{"formula": "Ca3Mg7Ag4", "sg": "C2/m", "xc": "r2SCAN", "width of the energy range where the principal components of Re ε differ in sign [eV]": 0.00, "mean interband ε″ (800–2500 nm)": 47}